Sr2ZnTaO6 (space group #14); r²SCAN; states at the Fermi level: 0.33 per eV per atom
AgZn8 (space group #12); r²SCAN; states at the Fermi level: 0.21 per eV per atom
YZrFe2Ge2C (space group Cm); r²SCAN; states at the Fermi level: 0.33 per eV per atom
Y2Ag2Sn3 (space group Cmcm); r²SCAN; states at the Fermi level: 0.27 per eV per atom
Pt3O4 (space group Pm-3n); r²SCAN; states at the Fermi level: 0.61 per eV per atom
Ba3Rh3In (space group #63); r²SCAN; states at the Fermi level: 0.52 per eV per atom
BaCu7Zn5 (space group #44); r²SCAN; states at the Fermi level: 0.41 per eV per atom
SrPdIn5 (space group #123); r²SCAN; states at the Fermi level: 0.37 per eV per atom